Formula	Symmetry	Theory	Shear modulus [GPa]	Young's modulus [GPa]
NiVO₃	P1̄	r2SCAN+U	92	238